DFT results

According to transition-state theory on HSE06-D3(BJ)//r2SCAN+rVV10 with a ωB97M-V cluster correction, the reaction GeH3* + H* → GeH2* + H2(g) (elimination from an adsorbed fragment; the group's H leaves with the other site's H, and its Ge atom bonds to that site) at two neighbouring rebonded atoms at a step's foot (Si-GeH3 and Si-H) on stepped silicon (001)-(2×1) surface, rebonded SB edge structure, all other surface sites capped by H (4.73 nm² surface cell) (remark: not checked against measurements) has a common logarithm of the reaction rate constant over the barrier (s⁻¹) at T = 400 °C of -9.2, a common logarithm of the reaction rate constant over the barrier (s⁻¹) at T = 600 °C of -4.1, a common logarithm of the reaction rate constant over the barrier (s⁻¹) at T = 800 °C of -0.9 and a common logarithm of the reaction rate constant over the barrier (s⁻¹) at T = 1000 °C of 1.3.
According to transition-state theory on ωB97M-V//r2SCAN+rVV10, the reaction O-H* + SiH3(NSi2H6) → O-SiH3* + disilazane (first ligand exchange) on low-cristobalite SiO<sub>2</sub>(101) with 4.9 single silanol groups per square nanometre (1.63 nm² surface cell) (remark: r2SCAN+rVV10 missed its lab check on barriers) has a log10 of the rate constant in s⁻¹ from the adsorbed state at 300 °C of 4.1 and a log10 of the rate constant in s⁻¹ from the adsorbed state at 400 °C of 5.1.
At the transition-state theory on HSE06-D3(BJ)//r2SCAN+rVV10 level, the reaction GeH3SiH3(g) + H* → SiH3* + GeH4(g) (exchange with a surface group; the two bonds swap partners) at a surface Ge atom next to Ge on H-passivated Si(001)-2×1 (2.36 nm² supercell) (remark: not checked against measurements) shows a log10 of the rate constant (s⁻¹) for reaction from the adsorbed state at 800 °C of 3.0 and a log10 of the rate constant (s⁻¹) for reaction from the adsorbed state at 1000 °C of 4.7.